Calculated properties

With DFT-r2SCAN, we obtain for In2Al4N3P3 (Cm) a mean electron mass of 0.25 electron masses.

Calculations on Al2In2P3Sb (Pmm2) with MGGAC yield a mean electron mass of 0.31 electron masses.

With DFT-r2SCAN, we obtain for NaZn2GaO4 (I-42m) a mean electron mass of 0.27 electron masses.

With DFT-HSE06, we obtain for NaCuHgSiSSe3 (P1) a mean electron mass of 0.17 electron masses.

Calculations on Ca4PBiO (I4mm) with DFT-r2SCAN yield a mean electron mass of 0.28 electron masses.

With AM05, we obtain for MgZn2WO6 (R3) a mean electron mass of 1.37 electron masses.

Calculations on ScSiTe3 (P-31m) with r2SCAN+D3(BJ) yield a mean electron mass of 0.52 electron masses.

Calculations on BaPtTeO6 (P312) with r2SCAN+D3(BJ) yield a mean electron mass of 1.45 electron masses.

Calculations on AuAlSe2 (P4_2/m) with r2SCAN+D3(BJ) yield a mean electron mass of 0.55 electron masses.

With DFT-HSE06, we obtain for ZnSiO3 (Amm2) a mean electron mass of 0.43 electron masses.

Calculations on SrLi2S2 (P-3m1) with vdW-DF3-opt2 yield a mean electron mass of 0.66 electron masses.

With HISS, we obtain for Li6YLuP4 (C2/m) (remark: doubtful) a mean electron mass of 0.33 electron masses.

With DFT-PBEsol, we obtain for RbY2TlSe4 (P-6m2) a mean electron mass of 0.65 electron masses.

Calculations on Zn2GaAl3O8 (R-3m) with DFT-r2SCAN yield a mean electron mass of 0.34 electron masses.

With DFT-PBEsol, we obtain for CsMg4PAs2 (P4/mmm) a mean electron mass of 0.33 electron masses.

Calculations on AgGaTeS (I2_12_12_1) with DFT-r2SCAN yield a mean electron mass of 0.13 electron masses.

With DFT-r2SCAN, we obtain for InGa3Al4P8 (R3m) a mean electron mass of 0.36 electron masses.

Calculations on KNaPbHgCl6 (R3) with DFT-PBEsol yield a mean electron mass of 0.64 electron masses.

With DFT-PBEsol, we obtain for Cd6S5Se (P3m1) a mean electron mass of 0.10 electron masses.

Calculations on Na4LiInO4 (C2) with DFT-PBEsol yield a mean electron mass of 0.35 electron masses.

Calculations on ordered Sc0.5In0.5N (Pmn2_1) with DFT-PBEsol yield a mean electron mass of 0.34 electron masses.

With SG4, we obtain for CsInS2 (I-4m2) a mean electron mass of 0.24 electron masses.

With DFT-r2SCAN, we obtain for Pb3SnSTe3 (R3m) a mean electron mass of 0.15 electron masses.

With mBEEF, we obtain for AuAlS2 (P6_3/mmc) a mean electron mass of 0.31 electron masses.